- Ga4BAs3Sb2 (space group R3m): PBEsol elastic stiffness c44 33.98 GPa, Voigt-Reuss-Hill Poisson ratio ν_VRH 0.270, empirically predicted hardness H_V 5.332 GPa, isotropic aggregate V_P 4.535 km/s, transverse wave speed c_T in a polycrystalline solid 2.545 km/s, elastic-constant Debye temperature T_D 296.1 K
- Sc3Mn2Zn (space group P4/mmm): MACE-MPA-0 (machine-learned potential) elastic stiffness c44 50.26 GPa, Voigt-Reuss-Hill Poisson ratio ν_VRH 0.270, isotropic aggregate V_P 4.607 km/s, transverse wave speed c_T in a polycrystalline solid 2.585 km/s, elastic-constant Debye temperature T_D 325.8 K
- BaMg2AgZn (space group I4mm): SevenNet-l3i5 (machine-learned potential) elastic stiffness c44 17.06 GPa, Voigt-Reuss-Hill Poisson ratio ν_VRH 0.331
- KRbNa2Se2 (space group P4mm): PET-OMat-S+D3(BJ) (machine-learned potential) elastic stiffness c44 10.45 GPa, Voigt-Reuss-Hill Poisson ratio ν_VRH 0.264, isotropic aggregate V_P 3.494 km/s, transverse wave speed c_T in a polycrystalline solid 1.978 km/s, elastic-constant Debye temperature T_D 213.0 K